crystal	symmetry	system	functional	unit-cell edge length a [Å]	b [Å]	cell length c [Å]	density [g/cm³]	mean nearest-neighbor separation [Å]	minimum distance from Pd to its nearest neighbors [Å]
HfZrPdS6	P1	biaxial ε∥ = -2%, (010) plane	HSE06+D3	3.357	6.148	9.689	5.046	2.311	2.322